BEEF-vdW on rev-vdW-DF2 geometries predicts that an ordered monolayer of the sulfonic acid C12H26O3S (R-SO3H → RSO3* + H*, R = dodecyl, H* on a surface anion) on bare Ga₂O₃(010) in its β phase (remark: not checked against measurements; the uncoated surface has a lower, rebuilt form; a small difference, which magnifies errors) has an incremental reaction energy per added molecule (1.46 → 2.91 nm⁻², negative if exothermic) of -2.9 eV and an incremental reaction energy per added molecule (2.91 → 4.37 nm⁻², negative if exothermic) of -2.4 eV. optB88-vdW//rev-vdW-DF2 gives HI adsorbed on F-precovered Mo(110) with 10.7 F atoms per nm² (1.12 nm² cell) (remark: the same calculation in rev-vdW-DF2 missed its lab check on clean surfaces; an adsorbed state may be short-lived; the layer has a lower arrangement that the search missed) a surface binding energy of the adsorbate, E_b (negative if bound) of -0.62 eV and a shift in adsorption energy vs. the clean surface (positive if weaker) of 0.26 eV. r²SCAN-D4/SMD//B3LYP-D4 gives the cleavage of the Ge–O bond by HF in water for the Ge(OH)₃-OGe(OH)₃ cluster model of GeO₂ (1 further explicit water, etchant at 1 mol/L, associative path) (remark: this method missed its lab check) a Gibbs free energy of the fourth transition state (Ge-O bond cleavage) relative to the separated reactants at 25 °C of 13.6 kJ/mol and a ΔG_PC relative to isolated reactants (T = 25 °C) of -0.1 kJ/mol. HSE06 hybrid DFT predicts that the B_{Ga}–Mn_{Ga} complex in wurtzite gallium nitride (charge +1, spin 3/2, about C1 symmetry, nucleus: B with 4 N at 1.65 to 1.67 Å, part of the defect, 3.15 Å from the atom with the most spin) has a C_Q(¹¹B) of 0.20 MHz, an EFG asymmetry parameter η of 0.72, a N↑ − N↓ in the atom's Voronoi cell of 0.016 electrons, a net s-electron spin within the atom's projector augmented-wave sphere of 0.003 electrons and an atomic p spin population ρ_p (PAW sphere) of 0.010 electrons. rev-vdW-DF2 gives the band of the symmetric Ta-Cl stretch of Cl bonded to Ru and Ta (mixed with the Ru-Cl stretch of Cl bonded to Ru and Ta; one mode per cell) at the reacting site after the step TaCl5 → TaCl4* + Cl* on bare ruthenium (0001) substrate (1.0 nm² cell) (remark: such values missed their lab check in r2SCAN+rVV10; the product may have lower forms) a ν̃_harm of 295 cm⁻¹. DD-PBE0 on HSE06 geometries predicts that the Al_{Zr}–C_{O} complex in monoclinic zirconia (space group #14) (charge +2, spin 1/2, on the O site with 3 Zr at a mean 2.09 Å, about C1 symmetry) has a net spin magnetization summed over all Al sites of 0.03 electrons, a net spin magnetization summed over all C sites of 0.51 electrons, a net spin magnetization summed over all O sites of 0.27 electrons and a net spin magnetization summed over all Zr sites of 0.18 electrons. r²SCAN+rVV10 predicts that a C atom (bonded to 2 F and 2 C; C-F 1.33 Å, C-C 1.57 to 1.58 Å; one of 3 alike) of intact adsorbed octafluorocyclobutane on bare β-Si3N4(0001) (coverage 0.67 per nm²) (remark: the surface is metastable, as it has a lower form; at best metastable, as a reacted form is lower) has a perpendicular height above the outermost heavy atom of the adsorbate-free substrate of 2.8 Å. a mean-field microkinetic model on r²SCAN+rVV10//rev-vdW-DF2 (worse than guessing on published processes) predicts that W thermal ALD process W(CO)₆/O₂/CH₃OH on W(110) (doses: 10 Pa for 2 s then 100 Pa for 10 s then 100 Pa for 10 s, with 5 s purges) (remark: this model missed its lab check; the model has no sink for the precursor's carbon, so any that stays limits growth; saturation is unsure, as dense layers rebuild the surface) has an ALD window lower temperature limit, 50–400 °C scan of 150 °C.